Task: estimate the r2SCAN on HSE06 geometries result for a defect pair of the gallium vacancy and boron substituting for gallium in gallium arsenide (GaAs) (charge 0, spin 3/2, about Cs symmetry, nucleus: As with 4 Ga at 2.45 to 2.47 Å, 8.35 Å from the atom with the most spin) (remark: the ground state is unsure; rough, as it's sensitive to the k-mesh).
Answer: C_Q(⁷⁵As) 17.1 MHz